DFT results

Q: What does r2SCAN give for cubic perovskite thallium manganese chloride?
A: The calculated band gap is 3.67 eV.

Task: estimate the r2SCAN result for In4PAsSb2 (Pmm2).
Answer: density 5.419 g/cm³ and mean distance to the nearest neighbour 2.699 Å

Q: What does N12-SX give for KBaHgSb (No. 216)?
A: The onset of strong absorption (10 per μm) is 1.558 eV, the reflectance at 589 nm is 43.07 %, the refractive index at 589 nm is 4.090, the refractive index at 193 nm is 1.689 and the extinction coefficient at 193 nm is 1.924.

Task: estimate the PBEsol result for Sr$_{3}$Ag$_{2}$Zn$_{2}$Sb$_{4}$ (No. 164).
Answer: elastic constant C33 58.26 GPa, elastic constant C44 17.01 GPa, Poisson's ratio (Hill average) 0.296, longitudinal speed of sound in a polycrystal 3.590 km/s, transverse speed of sound in a polycrystal 1.934 km/s and elastic Debye temperature 213.7 K